α-cristobalite SiO₂ (101) with silanol number αOH = 4.9 nm⁻² (single silanols), O atom (in C6H17N2OZr; bonded to H and Zr; accepting an H bond from O) of the adsorbed product of the step O-Zr(NEtMe)3* + H2O → O-Zr(NEtMe)2(OH)* + HNEtMe (earlier: Zr(NEtMe)4 binds at O-H and loses NEtMe as HNEtMe), adsorbate coverage of 0.61 per nm²
functional: PBEsol ΔSCF on r2SCAN+rVV10 geometries
remark: its lab check passed, but had no case like this; the product may have lower forms
O 1s core ionization energy (relative to the vacuum level of the surface with no adsorbate, calibrated using one experimental peak): 537.00 eV
O 1s core-level shift with respect to the substrate line: -0.94 eV

hydroxylated monoclinic HfO₂(1̄11) surface (2.3 terminal OH/nm², 2.3 bridging OH/nm²), surface O atom (bonded to Hf, and to Hf of the adsorbate; 0.1 Å above the adsorbate-free surface's top heavy atom) beside the adsorbed product of the step O-H* + O-Hf(OH)3* → (O)2Hf(OH)2* + H2O (earlier: HfCl4 binds at O-H and loses Cl as HCl, then H2O replaces the grafted group's Cl with OH, releasing HCl (three times)), adsorbate coverage of 0.76 per nm²
functional: PBEsol ΔSCF on r2SCAN+rVV10 geometries
remark: its lab check passed, but had no case like this; the product may have lower forms
O 1s core ionization energy (relative to the vacuum level of the surface with no adsorbate, calibrated using one experimental peak): 535.16 eV
O 1s core-level shift with respect to the substrate line: -0.19 eV